Formula & System & Functional & Remark & Result \\
\hline
gaseous tetrakis(dimethylamino)silane (Si(NMe2)4) & N atom (bonded to 2 C and Si; one of 4 alike), isolated molecule & RPBE ΔSCF on r2SCAN+rVV10 geometries & - & N 1s CEBE (vs. vacuum, calibrated to one measured line) 403.51 eV; ΔBE(N 1s) vs. gas-phase NH3 (reference N bonded to 3 H) -2.01 eV \\
TiN(001)/a-ZrO2/TiN(001) MIM structure with 5.2 added oxygen atoms per nm² & mean line of the regular N atoms inside the electrode in a stack & PBEsol ΔSCF on r2SCAN geometries & one small model of the interface & E_B(N 1s) relative to E_F, calibrated to one measured peak 397.49 eV \\